First-principles data

Calculations on Ti transport along the Σ9 (114)[1-10] symmetric tilt GB in bcc Mo with RPBE (remark: the same calculation in r2SCAN missed its lab check) yield a migration barrier of the pair of substitutional Ti and a vacancy on Mo sites (along [1-10]) of 1.73 eV, a migration barrier of the pair of substitutional Ti and a vacancy on Mo sites (along [22-1]) of 1.79 eV, a migration barrier of the Ti interstitial or interstitialcy (along [1-10]) of 1.27 eV and a migration barrier of the Ti interstitial or interstitialcy (along [22-1]) of 1.66 eV.